Within HSE06-D3(BJ)//r2SCAN+rVV10 with a ωB97M-V cluster correction, the etch step (*O)SiF3 + HF(g) + H2O(g) → *OH + H2O(g) + SiF4(g) (HF breaking the last Si-O back bond, with H2O as the proton's relay; once the site has reacted with 2 HF) on α-cristobalite SiO2(101) surface with 4.9 NH2 groups per nm² (A_cell = 1.63 nm²) (remark: r2SCAN+rVV10 missed its lab check on barriers; a higher saddle may lie on the way; a lower path may exist; the saddle covers only a later part of the step; the surface is metastable, as it has a lower form) is found to have a transition-state energy (relative to the separated reactants) of -0.27 eV.